Computed values

As1 Cu1 Sr1 [No. 194]
functional: r2SCAN meta-GGA
κ_L along the highest-κ direction at 300 K (r2SCAN, BTE): 6.06 W/(m·K)

magnesium germanium phosphide [No. 122]
functional: r2SCAN+rVV10
κ_L along the highest-κ direction at 300 K (r2SCAN, BTE): 24.85 W/(m·K)

lanthanum stannate pyrochlore
functional: r2SCAN meta-GGA
κ_L along the highest-κ direction at 300 K (r2SCAN, BTE): 7.32 W/(m·K)

Cu2ZnSiTe3S [Cm]
functional: r2SCAN meta-GGA
κ_L along the highest-κ direction at 300 K (r2SCAN, BTE): 6.51 W/(m·K)